DFT results

1. Ti$_{2}$ZnN [#63], (001) face, 6.2 Å thick: r2SCAN meta-GGA average nearest-neighbor distance ⟨d$_{NN}$⟩ 2.161 Å, film thickness (nucleus to nucleus) 4.355 Å, minimum distance between any two atoms 2.009 Å